{"formula": "2H-MoTe2 (P63/mmc) with Re on 3.12% of the Mo sites (4.1×10²⁰ cm⁻³)", "case": "bulk layered crystal, periodic array of neutral dopants, at the undoped r2SCAN+rVV10 lattice, site symmetry mm2, no spin-orbit coupling", "xc": "LAK on r2SCAN+rVV10 geometries", "remark": "not checked against measurements; another form is close in energy, and other methods may prefer it", "energy of the K conduction valley above the CBM, undoped host [eV]": 0.171, "doped-minus-undoped energy of the conduction valley at K relative to the conduction band edge [eV]": -0.008, "energy separation of the K valence valley below the VBM in the pristine host [eV]": 0.025, "variation with doping of the valence-band valley depth at K below the VB maximum [eV]": 0.000}
{"formula": "2H-MoTe2 (P63/mmc) with Os on 4.17% of the Mo sites (5.4×10²⁰ cm⁻³)", "case": "bulk layered crystal, periodic array of neutral dopants, at the undoped r2SCAN+rVV10 lattice, site symmetry mm2, no spin-orbit coupling", "xc": "r2SCAN on r2SCAN+rVV10 geometries", "remark": "not checked against measurements", "energy of the K conduction valley above the CBM, undoped host [eV]": 0.139, "doped-minus-undoped energy of the conduction valley at K relative to the conduction band edge [eV]": -0.024, "energy separation of the K valence valley below the VBM in the pristine host [eV]": 0.071, "variation with doping of the valence-band valley depth at K below the VB maximum [eV]": -0.006}